formula & space group & method & remark & energy of mixing ΔE_mix (reference states: InTe and InP, both in space group Fm-3m) [meV atom⁻¹] \\
\hline
cubic In4PTe3 & Pm-3m & PBEsol & doubtful: the cell and its end members may not have kept one structure & 83.41 \\
In4P3Te & Pm-3m & r2SCAN & doubtful: the cell and its end members may not have kept one structure & 85.61 \\